Compound & Symmetry & Case & Theory & Result \\
\hline
monoclinic Pd5 V2 & C2/c & - & GGA-PBEsol & magnetic moment per atom 0.1 Bohr magnetons per atom \\
orthorhombic Nb5 Pd1 Ru6 & Immm & - & GGA-PBEsol & density of electronic states g(E) within roughly 0.4 eV on either side of the Fermi level 0.775 states/eV per atom; modulus of rigidity (Hill average) 78.86 GPa; Young's modulus (Voigt–Reuss–Hill average) 214.3 GPa; ν$_{H}$ 0.359; polycrystalline longitudinal sound velocity 5.794 km s⁻¹; S-wave velocity of the polycrystalline material 2.717 km s⁻¹ \\
tetragonal Al1 Ti2 Zn1 & P4/mmm & neutral titanium-on-zinc antisite defect (TiZn), simulation box of 32 atoms & HSE06 & density of electronic states g(E) within roughly 0.4 eV on either side of the Fermi level 0.701 states/eV per atom \\
tetragonal C2 Nb1 Ta1 & P4/nmm & - & r2SCAN+SOC & density of electronic states g(E) within roughly 0.4 eV on either side of the Fermi level 0.324 states/eV per atom \\
alpha-SrSiO3 & C2/c & Lu substituting for Sr (site 2 of 2), 1 in 6 & r²SCAN & calculated largest energy gap near the Fermi level 5.124 eV; calculated energy gap between occupied and unoccupied states 0.000 eV \\
monoclinic Cu2 Hg1 Se3 Sn1 Te1 & Cm & neutral tin-on-mercury antisite defect (SnHg), 32-atom supercell, referenced to the pure elements & GGA-PBEsol & ΔE$_{f}$ 0.5 eV \\
Ga2 Pt2 Zn1 & - & (100) surface slab, with a thickness of about 14 Å, orientation given in the ordered crystal's own axes & HSE06 & calculated VBM–CBM gap 0.0 eV \\
WC-type NbN & - & substitutional yttrium impurity at the niobium site (YNb), substituted fraction x = 1/18 & r²SCAN & lattice parameter a 2.972 angstrom; unit cell dimension c 2.881 angstrom; mean dopant–neighbour distance over the 6 closest atoms 2.334 angstrom; ΔV/V (per-atom volumes) 1.467 % \\